Calculated properties

We ran PBE on the (11-20) facet of ordered ZnSe0.5Te0.5 (#160) (4.2 Å film) and found that its electron affinity is 3.27 eV.
When a 2D slab of SnPtSe4 (#12) (1 layer) is calculated with PBE, the electron affinity is 4.51 eV.
When the (001) facet of wolframite indium tantalate (#13) (10.3 Å film) is calculated with optB86b-vdW, the electron affinity is 4.15 eV.
When the (11-20) facet of SrGaAl2As (#156) (4.2 Å film) is calculated with PBEsol, the electron affinity is 3.33 eV.
When the (100) facet of argutite (germanium dioxide) (8.9 Å film) is calculated with PBE0@PBE, the electron affinity is 5.39 eV.
When the (0001) facet of ordered Sn0.5Ge0.5 (#166) (14.4 Å film, hydrogen-capped) is calculated with LDA, the electron affinity is 4.19 eV.
We ran LDA on a 2D slab of Sb2Se3 (antimony selenide) (#62) (3 layers) and found that its electron affinity is 4.34 eV. Measurements on Sb2Se3 (Pnma) find an electron affinity of 4.15 eV.
When a 2D slab of GeBi2Te4 (#166) (2 layers) is calculated with r2SCAN+rVV10, the electron affinity is 4.17 eV.
When the (010) facet of ordered Sn0.5Ge0.5O2 (#65) (13.1 Å film) is calculated with HSE06@PBE, the electron affinity is 6.28 eV.
When the (100) facet of ordered Hf0.5Zr0.5O2 (#59) (3.6 Å film) is calculated with HSE06@PBE, the electron affinity is 1.78 eV.
When a 2D slab of HfPtS2Se2 (#6) (1 layer) is calculated with PBE0@PBE (remark: doubtful), the electron affinity is 4.33 eV.
When a neutral missing Sn atom (next to 2 S and 4 Se) in a sheet of SnSSe (27-atom cell) is calculated with PBE (remark: doubtful), the electron affinity is 4.99 eV.